rhombohedral NaLiBi2O6 (No. 155) was studied in PBEsol, where its density equals 7.080 g/cm³, its mean distance to the nearest neighbour equals 2.083 Å, its lattice constant a equals 5.601 Å, its lattice constant c equals 14.09 Å and its mean distance from the Na site to its 3 nearest neighbours equals 2.187 Å.

Within LDA, tetragonal FeCo2Ni (No. 123) is found to have a density of 9.512 g/cm³, a mean distance to the nearest neighbour of 2.428 Å, a lattice constant a of 3.440 Å, a lattice constant c of 3.429 Å and a mean distance from the Co site to its 12 nearest neighbours of 2.430 Å.

tetragonal Bi2MgSnO6 (No. 123) was studied in PBEsol, where its density equals 8.709 g/cm³, its mean distance to the nearest neighbour equals 2.105 Å, its lattice constant a equals 3.951 Å, its lattice constant c equals 8.025 Å and its mean distance from the Bi site to its 12 nearest neighbours equals 2.817 Å.

rock-salt HfN (Fm-3m) (+2.25% biaxial strain in the (001) plane) was studied in PBE, where its density equals 13.11 g/cm³, its mean distance to the nearest neighbour equals 2.255 Å, its shortest distance from N to its first shell of neighbours equals 2.255 Å, its longest distance from N to its first shell of neighbours equals 2.325 Å and its strain normal to the (001) plane equals -0.825 %. When unstrained HfN (cubic, Fm-3m) is measured, the density is 13.84 g/cm³ (theoretical).

tetragonal SrMgNi4O8 (No. 119) (ferromagnetic (100) sheets with alternating magnetization) was studied in PBEsol, where its density equals 4.595 g/cm³ and its mean distance to the nearest neighbour equals 1.893 Å.

trigonal TiSSe (No. 156) was studied in PBE+D3(BJ), where its density equals 4.480 g/cm³, its mean distance to the nearest neighbour equals 2.477 Å, its lattice constant a equals 3.415 Å, its lattice constant c equals 11.66 Å and its mean distance from the Ti site to its 6 nearest neighbours equals 2.478 Å.

tetragonal NaZn2Ge2 (No. 139) was studied in r2SCAN, where its density equals 5.276 g/cm³, its mean distance to the nearest neighbour equals 2.640 Å, its lattice constant a equals 4.193 Å, its lattice constant c equals 10.70 Å and its mean distance from the Na site to its 16 nearest neighbours equals 3.304 Å.

monoclinic InAl3O6 (No. 8) was studied in PBEsol, where its density equals 4.575 g/cm³, its mean distance to the nearest neighbour equals 1.824 Å, its lattice constant a equals 12.24 Å, its lattice constant b equals 3.047 Å, its lattice constant c equals 5.825 Å and its β of the conventional cell equals 103.0 °.

rhombohedral PbHfCSn (No. 160) was studied in r2SCAN+rVV10, where its density equals 9.276 g/cm³, its mean distance to the nearest neighbour equals 2.343 Å, its lattice constant a equals 3.472 Å, its lattice constant c equals 53.15 Å and its mean distance from the Hf site to its first shell of neighbours equals 2.088 Å.

cubic Ca2ZrHfO6 (No. 225) was studied in r2SCAN, where its density equals 5.404 g/cm³, its mean distance to the nearest neighbour equals 2.209 Å, its lattice constant a equals 8.183 Å and its mean distance from the Ca site to its 12 nearest neighbours equals 2.893 Å.

tetragonal Ti2CuNiAl8 (No. 123) was studied in PBEsol, where its density equals 3.338 g/cm³, its mean distance to the nearest neighbour equals 2.596 Å, its lattice constant a equals 6.312 Å, its lattice constant c equals 5.418 Å and its mean distance from the Ti site to its 10 nearest neighbours equals 2.630 Å.

Within PBEsol, orthorhombic TiHf2NbSi4 (No. 47) is found to have a density of 7.971 g/cm³, a mean distance to the nearest neighbour of 2.619 Å, a lattice constant a of 3.709 Å, a lattice constant b of 4.539 Å, a lattice constant c of 7.550 Å and a mean distance from the Nb site to its 12 nearest neighbours of 2.809 Å.

orthorhombic AlGaAs2 (No. 46) was studied in PBEsol, where its density equals 4.486 g/cm³, its mean distance to the nearest neighbour equals 2.455 Å, its lattice constant a equals 8.022 Å, its lattice constant b equals 8.021 Å and its lattice constant c equals 11.35 Å.

Within PBEsol, monoclinic LiCo2AlO4 (No. 12) is found to have a density of 5.319 g/cm³, a mean distance to the nearest neighbour of 1.959 Å, a lattice constant a of 10.99 Å, a lattice constant b of 2.794 Å, a lattice constant c of 4.813 Å and a β of the conventional cell of 114.3 °.

Within PBEsol, tetragonal Ba2VTaO6 (No. 123) is found to have a density of 7.667 g/cm³, a mean distance to the nearest neighbour of 2.150 Å, a lattice constant a of 4.020 Å, a lattice constant c of 8.076 Å and a mean distance from the Ta site to its 6 nearest neighbours of 2.001 Å.

cubic Ga2PAs (No. 216) was studied in LDA, where its density equals 4.908 g/cm³, its mean distance to the nearest neighbour equals 2.362 Å and its lattice constant a equals 10.99 Å.